Simulation summary

* Mn3Cr2Si3O12 garnet: r2SCAN+U bulk over shear modulus 2.16, longitudinal sound speed 7.86 km/s, transverse sound speed 4.21 km/s, mean sound speed 4.70 km/s, Debye temperature 644 K, minimum lattice thermal conductivity 1.9 W/(m K)
* CaZrO3 (R3c): r2SCAN bulk over shear modulus 2.00, longitudinal sound speed 7.60 km/s, transverse sound speed 4.17 km/s, mean sound speed 4.64 km/s, Debye temperature 584 K, minimum lattice thermal conductivity 1.6 W/(m K)
* CaVF5 (C2/c): r2SCAN+U bulk over shear modulus 2.46, longitudinal sound speed 6.42 km/s, transverse sound speed 3.30 km/s, mean sound speed 3.69 km/s, Debye temperature 451 K, minimum lattice thermal conductivity 1.2 W/(m K)
* BaCoZn2Ga (P4/mmm): r2SCAN (remark: metallic, and in good metals electrons carry most of the heat) bulk over shear modulus 1.63, longitudinal sound speed 4.28 km/s, transverse sound speed 2.48 km/s, mean sound speed 2.75 km/s, Debye temperature 297 K, minimum lattice thermal conductivity 0.68 W/(m K)
* Sr2BiNiO6 (I4/m): r2SCAN+U bulk over shear modulus 2.28, longitudinal sound speed 5.47 km/s, transverse sound speed 2.88 km/s, mean sound speed 3.22 km/s, Debye temperature 408 K, minimum lattice thermal conductivity 1.1 W/(m K)
* Ca2TiIr3 (P63/mmc): r2SCAN (remark: metallic, and in good metals electrons carry most of the heat) bulk over shear modulus 2.86, longitudinal sound speed 4.47 km/s, transverse sound speed 2.18 km/s, mean sound speed 2.45 km/s, Debye temperature 278 K, minimum lattice thermal conductivity 0.71 W/(m K)
* C12H12CoO6 (P21/c): r2SCAN+rVV10 bulk over shear modulus 2.34, longitudinal sound speed 5.24 km/s, transverse sound speed 2.74 km/s, mean sound speed 3.06 km/s, Debye temperature 433 K, minimum lattice thermal conductivity 1.3 W/(m K)
* MgSc3Hf2N6 (C2/m): r2SCAN (remark: metallic, and in good metals electrons carry most of the heat) bulk over shear modulus 1.29, longitudinal sound speed 7.87 km/s, transverse sound speed 4.85 km/s, mean sound speed 5.35 km/s, Debye temperature 710 K, minimum lattice thermal conductivity 1.9 W/(m K)
* Ba2AlBiAs (P21/m): r2SCAN+rVV10 (remark: metallic, and in good metals electrons carry most of the heat) bulk over shear modulus 1.94, longitudinal sound speed 2.85 km/s, transverse sound speed 1.58 km/s, mean sound speed 1.76 km/s, Debye temperature 158 K, minimum lattice thermal conductivity 0.31 W/(m K)
* Zr3Pd4Bi4 (I-42m): r2SCAN bulk over shear modulus 2.57, longitudinal sound speed 3.99 km/s, transverse sound speed 2.02 km/s, mean sound speed 2.26 km/s, Debye temperature 232 K, minimum lattice thermal conductivity 0.53 W/(m K)
* NiIr2Zn3 (Cmmm): r2SCAN (remark: metallic, and in good metals electrons carry most of the heat) bulk over shear modulus 2.44, longitudinal sound speed 4.85 km/s, transverse sound speed 2.50 km/s, mean sound speed 2.80 km/s, Debye temperature 354 K, minimum lattice thermal conductivity 0.99 W/(m K)
* Zr21S8 (I4/m): r2SCAN (remark: metallic, and in good metals electrons carry most of the heat) bulk over shear modulus 2.20, longitudinal sound speed 5.67 km/s, transverse sound speed 3.01 km/s, mean sound speed 3.37 km/s, Debye temperature 370 K, minimum lattice thermal conductivity 0.89 W/(m K)